PBEsol on HSE06 geometries gives Li_Zn in IGZO (InGaZnO4) (P2/m) (Ga and Zn ordered in rows, charge 0, spin 1/2, about C1 symmetry, nucleus: Zn with 4 O at 1.97 to 2.03 Å, 2.03 Å from the atom with the most spin) (remark: the isotropic part lacks core polarization) an isotropic hyperfine coupling constant of ⁶⁷Zn of -14.1 MHz and a ⁶⁷Zn dipolar hyperfine coupling T (A∥ = a_iso + 2T) of -1.83 MHz.
r2SCAN on HSE06 geometries gives Ag_Zn in wurtzite zinc(II) oxide (P63mc) (charge 0, spin 1/2, about C3v symmetry, nucleus: Zn with 4 O at 1.95 to 1.98 Å, 3.23 Å from the atom with the most spin, mean of 3 alike) (remark: the isotropic part lacks core polarization) an isotropic hyperfine coupling constant of ⁶⁷Zn of -4.31 MHz and a ⁶⁷Zn dipolar hyperfine coupling T (A∥ = a_iso + 2T) of 0.99 MHz.